Simulation summary

Task: estimate the r2SCAN result for BaTiGeSi2O9 in No. 40.
Answer: formation energy per atom -2.93 eV per atom

Task: estimate the r2SCAN result for La3NiIr2 in No. 62.
Answer: formation energy per atom -0.63 eV per atom

Q: What does r²SCANh give for Mg16S15I in I-43m?
A: The V/N is 23.3 Å³ per atom.

Q: What does r2SCAN give for BaCu2Ga2 in No. 12?
A: The crystallographic density Dx is 5.99 g/cc, the crystal binding energy relative to isolated atoms is 3.40 eV per atom and the Fermi-level density of states is 0.415 per eV per atom.

Task: estimate the vdW-DF3-opt2 result for the (010) facet of Y3C in No. 71.
Answer: electron work function 3.02 eV

Q: What does r²SCAN+rVV10 give for Hg2Cd2ZnTe5 in No. 119?
A: The magnetization M is 0.00 μB/atom.

Task: estimate the r2SCAN result for titanium digermanide in No. 180.
Answer: shear modulus G 100 GPa and Young's modulus (Y) 236 GPa

Task: estimate the r²SCAN+rVV10 result for a neutral tellurium vacancy in Cd3BeTe4 in No. 215 (Te-rich conditions).
Answer: formation enthalpy 2.38 eV

Q: What does r2SCAN give for YTa2N4 in No. 62?
A: The bulk modulus is 244 GPa.

Task: estimate the band alignment in G0W0 (on r²SCAN's bands) result for the (10-2) facet of Kurrol's salt (sodium metaphosphate) in No. 14.
Answer: G₀W₀ ionization energy (IE) of the lowest-energy facet 9.96 eV and E_vac − E_CBM (G0W0, most stable face) 0.80 eV

Task: estimate the r²SCAN+U result for Li4Ni3Ti3Sb2O16 in No. 1.
Answer: shear modulus G 64 GPa and Young's modulus (Y) 163 GPa

Q: What does r2SCAN give for the (100) facet of rock salt tantalum carbide in No. 225?
A: The adsorption energy of intact NH3 (r²SCAN) is -0.88 eV.